Simulation summary

Calculations on the (110) surface of AlN (F-43m) (7.7 Å film) with PBEsol yield an ionization energy of 5.53 eV. Experimentally, AlN (P63mc) has an ionisation energy of 9.5 eV (air-exposed epitaxial film, unchanged after sputter and anneal, synchrotron ARUPS). Calculations on an ultrathin sheet of ordered Hf0.75Zr0.25Se2 (P2/m) (1-layer) with optB88-vdW yield a computed Eg (direct) of 0.557 eV. Calculations on Ag (metallic silver) with WC yield a density of states N(E) averaged over approximately EF ± 0.4 eV of 0.292 states/eV per atom. With PBE, we obtain for the (110) surface of LiAg2Cd (Fm-3m) (4.7 Å film) a surface energy γ of 0.64 J m-2. Calculations on the IrCo(10-10) surface (P6_3/mmc) (d_slab = 6.9 Å) with PBE (remark: not the ground state) yield a spin polarisation near the Fermi level of -22.32 % and a maximum local spin moment of 1.836 Bohr magnetons. With PBEsol, we obtain for the (110) surface of zinc-blende SiGe (F-43m) (7.8 Å film, hydrogen-capped) an E_vac − E_CBM of 3.41 eV. Calculations on ZrPtSe3Te (P3m1) with rev-vdW-DF2 yield a density of states N(E) averaged over approximately EF ± 0.4 eV of 0.247 states/eV per atom. Calculations on SnHfTi2O8 (P3m1) with PBEsol yield a V/N of 26.7 A^3/atom. Calculations on the GeC3(100) surface (Imm2) (d_slab = 7.1 Å) with PBE yield a density of states N(E) averaged over approximately EF ± 0.2 eV of 0.129 states/eV per atom. With rev-vdW-DF2, we obtain for an ultrathin sheet of 2H-WSSe (P6_3mc) (2 monolayers) (remark: doubtful) an electron effective mass m* of 0.62 m_e. Calculations on ZrSeTe (P3m1) with LDA (remark: doubtful: it includes the strain energy of another functional's geometry) yield an E_f of -1.12 eV/atom. With PBEsol, we obtain for the (110) surface of NbWC2 (P4/mmm) (4.4 Å film) a density of states N(E) averaged over approximately EF ± 0.2 eV of 0.550 states/eV per atom. With LDA, we obtain for a (010)-oriented surface of ZrP2 (zirconium diphosphide) (Pnma) (d_slab = 3.5 Å) (remark: doubtful) a density of states N(E) averaged over approximately EF ± 0.2 eV of 0.305 states/eV per atom. Calculations on a neutral Hf vacancy in HfZr2Se6 (P-3m1) (36-atom cell) with PBE (remark: doubtful: the moment doesn't fit the electron count, so bands are partly filled on this k-mesh) yield a total spin magnetic moment of the cell of 1.75 Bohr magnetons and a maximum local spin moment of 0.314 Bohr magnetons. Calculations on a neutral Hg vacancy in BaHgO2 (R-3m) (28-atom cell) with PBEsol yield a total spin magnetic moment of the cell of 2 Bohr magnetons and a maximum local spin moment of 0.665 Bohr magnetons. With LDA, we obtain for the Ge2SiC(11-20) surface (P3m1) (d_slab = 8.8 Å) a surface energy γ of 0.84 J m-2. With LDA, we obtain for Bi3SbSe3Te3 (Cm) (remark: doubtful: it includes the strain energy of another functional's geometry) an E_f of -0.23 eV/atom. With PBE, we obtain for the (110) surface of HfTiSi4 (F222) (4.2 Å film) a work function φ of 3.61 eV. With PBEsol, we obtain for the (001) surface of Ag2CO3 (P21/m) (14.8 Å film) an ionization energy of 6.20 eV. Calculations on the GaBO2S(010) surface (Ima2) (d_slab = 13.5 Å) with PBE yield an ionization energy of 6.22 eV. With HSEsol, we obtain for a Ge_N center (site 5 of 6) in In2Ga3AlN6 (P3m1) (Ge doping level: 4.17%) (remark: doubtful: the step to a band edge, which was taken from another method's bands, may not hold here) a computed electronic gap between occupied and empty levels of 0.000 eV. Calculations on a Li_Zn center (site 1 of 5) in MgZn5O6 (Cm) (1 out of 15) with PBEsol yield a computed maximum gap around the Fermi energy of 1.319 eV and a computed electronic gap between occupied and empty levels of 0.000 eV. With rigid-ion Morse (force field), we obtain for BaSrTiSnO6 (Pmmm) a Debye temperature from elastic constants of 538.2 K. With SevenNet-l3i5+D3(BJ) (machine-learned potential), we obtain for SrCd2P2 (P-3m1) an E_f of -0.61 eV/atom. Calculations on the B20 cobalt monosilicide(001) surface (d_slab = 4.4 Å) with RPBE yield a work function φ of 4.51 eV. When CoSi (P213) is measured, the work function is 4.87 eV (polycrystal). With revPBE, we obtain for RhCo (P-6m2) a density of states N(E) averaged over approximately EF ± 0.2 eV of 1.060 states/eV per atom, a mean magnitude of the group velocity on the Fermi surface of 3.672 10⁵ m/s, a spin polarisation near the Fermi level of -28.64 % and a maximum local spin moment of 1.929 Bohr magnetons. With PBEsol, we obtain for the ordered In0.6Al0.4P0.4As0.6(010) surface (Cm) (d_slab = 8.3 Å) a computed Eg (direct) of 1.428 eV. Calculations on a Ni_Co^{×} center (site 1 of 2) in Co3NiSi8 (Cmmm) (24-atom supercell, referenced to the pure elements) with RPBE (remark: doubtful: it includes the strain energy of another functional's geometry) yield an E_f of 0.21 eV. Calculations on an ultrathin sheet of 1T-stannic selenide (P-3m1) (5 monolayers) with r2SCAN+D3(BJ) yield a computed Eg (direct) of 1.118 eV. Experiment gives bulk SnSe2 (CdI2 type, P-3m1) a smallest direct gap of 1.97 eV (single crystal, 77 K, allowed direct transitions, optical absorption edge). With PBEsol, we obtain for HfTa2WO8 (P-1) a Ta–neighbour distance averaged over the 6 closest atoms of 2.033 Å. Calculations on the (111) surface of δ-TiH2 (Fm-3m) (5.1 Å film) with r²SCAN yield a work function φ of 4.12 eV. With PBE, we obtain for a C_N center (next to 2 Hf and 4 Ti) in ordered Hf0.2Ti0.8N (C2/m) (1 out of 15) a substitution energy E_sub of 1.52 eV.